Simulation summary

[r2SCAN+rVV10] vacuum-separated ZrO2 (112) slab containing 5 cation planes and constructed from the tetragonal structure (space group P42/nmc), pristine surface, fixed symmetry, indexed using lattice parameters 3.6, 3.6 and 5.2 Å (remark: not checked against measurements; keeps its phase only while its symmetry is held): specific surface energy (mean of both faces) = 1.98 J/m², total energy relative to the bulk m-phase (P21/c) = 974.3 meV per cation, E − E_min (E_min: lowest energy found for this film) = 53 meV per cation, absolute difference in E_vac between the top and bottom surfaces = 0.00 eV
[r2SCAN+rVV10//rev-vdW-DF2] IrSi(1 0 0) (space group No. 62), outer planes as cut: Si/Si/Ir2/Si at depths of 0.0/0.7/1.8/2.8 Å, axes: 5.6 × 3.3 × 6.3 Å (remark: not checked against measurements): specific surface energy (at mid-range chemical potentials) = 2.75 J/m²
[r2SCAN+rVV10//rev-vdW-DF2] ZrSi2(0 1 0) (space group No. 63), outer planes as cut: Si/Si/Zr/Si2 at depths of 0.0/1.6/2.3/4.5 Å, axes: 3.7 × 14.8 × 3.7 Å (remark: not checked against measurements): specific surface energy (at mid-range chemical potentials) = 2.24 J/m²
[one-shot HSE06 on r2SCAN+rVV10 orbitals and geometries] a free-standing (011) film of 8 cation layers cut from monoclinic (P21/c) HfO2, with 3 × (O replaced by NH) on each face per 37 Å² cell (remark: not checked against measurements): specific surface energy (mean of both faces, relative to the crystal and free NH3 and H2O at 0 K) = 2.74 J/m², E_form referenced to monoclinic P21/c bulk and free molecular NH3 and H2O at 0 K = 797.6 meV per cation, substitution energy relative to the clean slab, per O replaced by NH, with NH3 as reactant and H2O as by-product (negative if exothermic) = 0.875 eV
[LDA on r2SCAN+rVV10 geometries] unsupported MgO(210) film (NaCl structure, Fm-3m, 16 cation layers), 2×1 supercell, 4 H2O adsorbed on each surface per 39 Å² cell (remark: the same calculation in r2SCAN+rVV10 missed its lab check): specific surface energy (mean of both faces, relative to the crystal and free H2O at 0 K) = -1.00 J/m², binding energy per adsorbed H2O relative to the pristine film (negative for favorable binding) = -1.798 eV
[r2SCAN+rVV10 on rescaled PBEsol geometries] Mo (space group Im-3m), (322) surface, unreconstructed, vicinal to (211) (remark: not checked against measurements): specific surface energy = 3.60 J/m²; vs lab value: Mo (Im-3m): mean surface energy = 2.6 J/m²
[GGA-PBEsol] RuAl (space group No. 221), (5 4 -1)-oriented surface, vicinal to (110), no surface reconstruction (remark: not checked against measurements): specific surface energy = 2.71 J/m²
[RPBE//rev-vdW-DF2] VSi2(10-11) (space group No. 180), outer planes as cut: Si/Si2/Si/VSi at depths of 0.0/0.6/1.2/1.7 Å (remark: not checked against measurements): specific surface energy (at mid-range chemical potentials) = 1.92 J/m²
[RPBE//rev-vdW-DF2] WAl5(10-10) (space group No. 182), outer planes as cut: Al3W/Al3W/Al4/AlW at depths of 0.0/1.4/2.8/4.2 Å (remark: not checked against measurements): specific surface energy (at mid-range chemical potentials) = 1.83 J/m²
[LDA on rescaled PBEsol geometries] Cu (space group No. 225), (5 3 -1)-oriented surface, vicinal to (110), no surface reconstruction (remark: not checked against measurements): specific surface energy = 2.15 J/m²
[LDA on r2SCAN+rVV10 geometries] a free-standing (-101) film of 8 cation layers cut from monoclinic (P21/c) Hf0.5Zr0.5O2, Hf and Zr in alternate planes, with 4 H2O taken up on each face per 35 Å² cell (remark: the same calculation in r2SCAN+rVV10 missed its lab check): specific surface energy (mean of both faces, relative to the crystal and free H2O at 0 K) = -1.17 J/m², binding energy per adsorbed H2O relative to the pristine film (negative for favorable binding) = -1.500 eV
[RPBE on rescaled PBEsol geometries] TiN(3 3 2) (space group No. 225), unreconstructed stepped surface with N-terminated (111) terraces, edge termination favoured by PBEsol at midpoint chemical potentials, minimum coordination number 3 (on N), N-deficient by 0.67 atoms per period vs. bulk and terraces (remark: not checked against measurements; a single point with large forces left, so relaxing it would change the energy): specific surface energy (chemical potentials midway between the pure elements' limits) = 2.69 J/m²